Simulation summary

NbAuS2 in P63/mmc, hexagonal | DFT (r2SCAN) | energy of formation -0.95 eV/atom